| Formula | Case | Functional | Zero-point energy correction to the pre-reaction adsorption energy [eV] |
|---|---|---|---|
| Ge(111):Br with one Br per top Ge | etch step (*Ge)3GeBr + NH3(g) → (*Ge)3Ge(NH2) + HBr(g) (NH3 replacing Br), lateral cell area of 1.25 nm² | r²SCAN+rVV10 | 0.04 |